Simulation summary

- single rhodium adatom at a close-packed step of Au(100): transition-state theory on r2SCAN+rVV10 (remark: this method missed its lab check on barriers; the adatom is metastable, as it's lower once it enters or rearranges the surface; functionals disagree on its spin) rate per path of descending the step by a hop (25 °C) 4.2e-10 s⁻¹, rate per path of descending the step by a hop (100 °C) 1.1e-05 s⁻¹, rate per path of descending the step by a hop (250 °C) 1.2 s⁻¹, rate per path of descending the step by a hop (400 °C) 730 s⁻¹